Calculated properties

transition-state theory on optB88-vdW//r²SCAN+rVV10 (no better than guessing on published processes) run on bare Ta(110) surface versus an amorphous Si3N4 surface with 4.3 NH2 per nm² and 4.3 NH per nm², initial uptake of MoF6 with no inhibitor, 10 Pa precursor partial pressure (remark: r2SCAN+rVV10 missed its lab check on sticking probabilities; first steps on ideal surfaces, not a film's selectivity; one patch of a glass that a learned potential made; the limits are for a further step that takes 1 s or no time; the slab has a lower form; this approach missed its lab check on selectivity; uptake on Ta(110) may be too high) finished: minimum log10 ratio of the uptake rate on Ta(110) to that on Si3N4 at 550 °C = 1.4, upper bound on log10 of the uptake-rate ratio, Ta(110) to Si3N4, at 550 °C = 2.4